DFT results

Compound & Space group & System & Theory & Remark & Result \\
\hline
As1 B1 & F-43m & Cu interstitial at the (111) CTB, rotation-type twin, total supercell charge +1 & r2SCAN (VASP) & not checked against measurements; uncertain by about 0.005 eV from the potential step across the fault & minimum segregation energy over sites in the planar fault, for the side of the polar fault on which the defect has the lower energy, negative if bound to the fault 0.004 eV; minimum segregation energy over sites near the planar fault, for the side of the polar fault on which the defect has the lower energy, negative if bound to the fault -0.008 eV \\
Mg in place of one Al atom in the top plane of the Al-terminated NiAl(100) surface & - & - & r2SCAN+rVV10 on rescaled rev-vdW-DF2 geometries & the same calculation in rev-vdW-DF2 missed its lab check on pure metals & E_segr from a like site at 5.7 Å depth to this site (negative if exothermic) -1.37 eV \\
Sb substituting for one Ti atom 1.3 Å beneath the Si-terminated (021) surface of C49-TiSi2 & - & axes a < c < b, Sb relaxes off the site & rev-vdW-DF2 & this method missed its lab check on pure metals; the real surface would probably be partly covered by its own adatoms; reference state: metastable, as a structure with a displaced host atom lies over 1 eV lower & E_segr from a like site at 4.5 Å depth to this site (negative if exothermic) -3.26 eV \\
substitutional Ni impurity at a lattice site 1.4 Å beneath the (100) surface of Mo & - & - & RPBE on rescaled rev-vdW-DF2 geometries & the same calculation in rev-vdW-DF2 missed its lab check on pure metals; reference state: run without spin, though it may be magnetic & E_segr from a like site at 4.6 Å depth to this site (negative if exothermic) -0.29 eV \\
In1 N1 & P6_3mc & antimony on the indium site at the (10-10) inversion domain boundary (IDB*), q = 0 & r²SCAN & not checked against measurements & segregation energy at the site closest to the fault plane (negative = bound) 0.071 eV; minimum segregation energy among sites near the fault, negative if attractive -0.137 eV \\
Ni/Si-terminated NiSi(010) with one Ni atom 3.3 Å below the surface replaced by I & - & cell edges b₀ < a₀ < c₀ & BEEF-vdW on rescaled rev-vdW-DF2 geometries & the same calculation in rev-vdW-DF2 missed its lab check on pure metals; metastable, as a structure with a displaced host atom lies over 1 eV lower; reference state: metastable, as a structure with a displaced host atom lies lower & E_segr from a like site at 5.0 Å depth to this site (negative if exothermic) -0.31 eV \\
Hf1 N1 & Fm-3m & Ge substituting for Hf at the cation-centred (111) coherent twin boundary & r²SCAN & not checked against measurements; the reference site may not be converged & segregation energy at the site closest to the fault plane (negative = bound) -0.154 eV; Δγ per 1% of sites (dilute random solution estimate) -4.7 mJ/m² \\
Si-terminated IrSi(011) with one Si atom in the surface plane replaced by Nb & - & cell edges b₀ < a₀ < c₀ & r2SCAN+rVV10 on rescaled rev-vdW-DF2 geometries & the same calculation in rev-vdW-DF2 missed its lab check on pure metals; reference state: a whole plane shifted sideways, so it may depend on the slab's size & E_segr from a like site at 4.5 Å depth to this site (negative if exothermic) 0.13 eV \\